| compound | case | method | remark | result |
|---|---|---|---|---|
| free-standing HfO$_2$(111) (rhombohedral R3 parent phase, thickness of 5 cation layers) | indexed on a 5.1 × 5.1 × 5.1 Å cell, with 2 H2O taken up on each face per 44 Å² cell, faces named by its polarization as cut | r2SCAN on r2SCAN+rVV10 geometries | not checked against measurements; the film left that phase as it relaxed, and what it became depends on the search | surface excess energy per unit area relative to the parent crystal and gaseous H$_2$O at 0 K, averaged over both sides -0.012 J m-2; relative energy ΔE taking the bulk m-phase (P21/c) and isolated H$_2$O at 0 K as zero 200.3 meV per cation |
| freestanding ZrO$_2$ membrane with (010) faces and 2 cation layers, derived from the polar oIII polymorph (Pca2_1) | polar axis ∥ c, uncapped, with in-plane lattice relaxation, areas quoted as cut | LDA on r2SCAN+rVV10 geometries | not checked against measurements; the film left that phase as it relaxed, and what it became depends on the search | slab energy in excess of the bulk crystal divided by the total area of both surfaces 0.945 J m-2; energy difference E − E$_m$ (m: bulk monoclinic P21/c phase) 830.6 meV per cation; size of the vacuum-level shift from one face to the other 0.00 eV |
| freestanding Hf$_{0.5}$Zr$_{0.5}$O$_2$ membrane with (001) faces and 6 cation layers, derived from the polar oIII polymorph (Pca2_1) | each surface takes up 1 NH$_3$ per 26 Å² cell, polar direction c, Hf and Zr ordered in alternate layers, face polarities refer to the film as cut | r2SCAN on r2SCAN+rVV10 geometries | not checked against measurements; the film left that phase as it relaxed, and what it became depends on the search | surface excess energy per unit area relative to the parent crystal and gaseous NH$_3$ at 0 K, averaged over both sides 0.933 J m-2; relative energy ΔE taking the bulk m-phase (P21/c) and isolated NH$_3$ at 0 K as zero 312.0 meV per cation |